| Formula | Space group | Case | Method | Remark | Result |
|---|---|---|---|---|---|
| hcp ruthenium metal | #194 | +3% uniaxial strain along [0001] | hybrid DFT (HSE06) | doubtful | strain energy E_s 23.12 meV atom⁻¹ |
| tetragonal Cu2CrS4 | #111 | -2% biaxial strain in the (001) plane | rVV10 | - | strain energy E_s 6.338 meV atom⁻¹; mean in-plane stress σ_∥ (positive = tensile) -2.562 GPa |
| monoclinic Na3Ag2AuF6 | #12 | -0.8% biaxial strain in the (001) plane | DFT (r2SCAN) | - | strain energy E_s 0.334 meV atom⁻¹; mean in-plane stress σ_∥ (positive = tensile) -0.464 GPa |
| trigonal Ge5Si2C | #156 | -1.5% uniaxial strain along [11-20] | SevenNet-0 (machine-learned potential) | - | strain energy E_s 0.713 meV atom⁻¹; longitudinal stress in uniaxial tension (+) or compression (−) -0.781 GPa |
| trigonal InCdGaF6 | #149 | +1.2% biaxial strain in the (0001) plane | DFT (r2SCAN) | - | strain energy E_s 1.334 meV atom⁻¹; mean in-plane stress σ_∥ (positive = tensile) 1.051 GPa |
| tetragonal MgHfN2 | #141 | +3.6% uniaxial strain along [100], other dimensions held | DFT-PBEsol | - | strain energy E_s 16.82 meV atom⁻¹; longitudinal stress in uniaxial tension (+) or compression (−) 12.94 GPa |
| trigonal TiP2O6F2 | #164 | -1.5% biaxial strain in the (0001) plane | SevenNet-l3i5+D3(BJ) (machine-learned potential) | - | strain energy E_s 4.236 meV atom⁻¹; mean in-plane stress σ_∥ (positive = tensile) -3.488 GPa |
| gamma-nickel(II) orthosilicate | - | +1.6% biaxial strain in the (110) plane, other dimensions held | rigid-ion Morse (force field) | - | strain energy E_s 6.852 meV atom⁻¹; mean in-plane stress σ_∥ (positive = tensile) 6.956 GPa |
| trigonal ordered Sn0.25Si0.25Ge0.5 | #156 | +4.5% uniaxial strain along [1-100], other dimensions held | DFT-PBEsol | - | strain energy E_s 17.47 meV atom⁻¹; longitudinal stress in uniaxial tension (+) or compression (−) 4.687 GPa |
| orthorhombic ordered Mg0.2Hg0.8S0.2Te0.8 | #44 | -1% uniaxial strain along [001] | MACE-MPA-0 (machine-learned potential) | - | strain energy E_s 0.259 meV atom⁻¹; longitudinal stress in uniaxial tension (+) or compression (−) -0.239 GPa |
| B3N2As | I-4m2 | -3.6% uniaxial strain along [001], other dimensions held | DFT-PBEsol | - | strain energy E_s 17.72 meV atom⁻¹; longitudinal stress in uniaxial tension (+) or compression (−) -19.42 GPa |
| AlB2N3 | I-4m2 | +2.25% biaxial strain in the (110) plane | DFT-PBEsol | - | strain energy E_s 12.58 meV atom⁻¹; mean in-plane stress σ_∥ (positive = tensile) 12.07 GPa |
| CdPtSn2O6 | Cmmm | +1.5% uniaxial strain along [001], other dimensions held | MACE-MPA-0 (machine-learned potential) | - | strain energy E_s 1.993 meV atom⁻¹; longitudinal stress in uniaxial tension (+) or compression (−) 3.191 GPa |
| tetragonal K4GaBr5 | #79 | +3% biaxial strain in the (001) plane, other dimensions held | DFT (r2SCAN) | - | strain energy E_s 7.283 meV atom⁻¹; mean in-plane stress σ_∥ (positive = tensile) 1.007 GPa |
| orthorhombic zinc germanium nitride | - | -1% uniaxial strain along [100] | DFT-PBEsol | - | strain energy E_s 0.930 meV atom⁻¹; longitudinal stress in uniaxial tension (+) or compression (−) -2.624 GPa |
| trigonal AgLi2LaP2 | #164 | +1.5% uniaxial strain along [0001] | PBEsol+D3(BJ) | - | strain energy E_s 1.694 meV atom⁻¹; longitudinal stress in uniaxial tension (+) or compression (−) 2.086 GPa |
| Cu2ScAlSe4 | I-42m | +1.5% biaxial strain in the (001) plane, other dimensions held | BLYP | - | strain energy E_s 3.907 meV atom⁻¹; mean in-plane stress σ_∥ (positive = tensile) 1.703 GPa |
| monoclinic CaBiS2Br | #12 | +2% biaxial strain in the (010) plane | DFT (r2SCAN) | - | strain energy E_s 3.891 meV atom⁻¹; mean in-plane stress σ_∥ (positive = tensile) 1.073 GPa |
| CaScCu2Pb2 | P-3m1 | +1.5% biaxial strain in the (0001) plane | DFT-PBEsol | doubtful | strain energy E_s 2.868 meV atom⁻¹ |
| PtS | P42/mmc | -4.5% biaxial strain in the (100) plane | GFN1-xTB (tight binding) | - | strain energy E_s 41.19 meV atom⁻¹; mean in-plane stress σ_∥ (positive = tensile) -8.153 GPa |
| rhombohedral ordered InP0.2Sb0.8 | #160 | +3% biaxial strain in the (0001) plane | hybrid DFT (HSE06) | - | strain energy E_s 17.31 meV atom⁻¹; mean in-plane stress σ_∥ (positive = tensile) 2.674 GPa |
| 2H-molybdenum ditelluride | #194 | -1% biaxial strain in the (0001) plane | BEEF-vdW | - | strain energy E_s 2.433 meV atom⁻¹; mean in-plane stress σ_∥ (positive = tensile) -1.393 GPa |
| monoclinic InGaBAlP4 | #6 | -3.6% uniaxial strain along [001] | DFT-PBEsol | - | strain energy E_s 11.19 meV atom⁻¹; longitudinal stress in uniaxial tension (+) or compression (−) -5.096 GPa |
| trigonal Mg2Al2S2Se3 | #164 | -1.5% uniaxial strain along [1-100] | r²SCAN+D3(BJ) | - | strain energy E_s 1.483 meV atom⁻¹; longitudinal stress in uniaxial tension (+) or compression (−) -1.458 GPa |